DFT results

| Formula | Space group | Theory | Result | experiment |
|---|---|---|---|---|
| KAg2BaO4 | P4/mmm | r2SCAN | volumetric mass density 5.90 g/cm³; cohesive energy (E_coh) 3.62 eV/atom; DOS at the Fermi level 0.293 per eV per atom | - |
| GdAl2 intermetallic | Fd-3m | r2SCAN | volumetric mass density 5.72 g/cm³; energy relative to competing phases -102 meV atom⁻¹; cohesive energy (E_coh) 4.30 eV/atom; DOS at the Fermi level 0.34 per eV per atom | density 5.689 g/cm³ (X-ray density) |
| LiNbTeO6 | R3 | r2SCAN | volumetric mass density 5.26 g/cm³; energy relative to competing phases -13 meV atom⁻¹; cohesive energy (E_coh) 5.03 eV/atom | - |
| CuZnFe4O8 (copper zinc iron oxide) | Cm | r2SCAN+U | volumetric mass density 5.35 g/cm³; energy relative to competing phases 28 meV atom⁻¹ | - |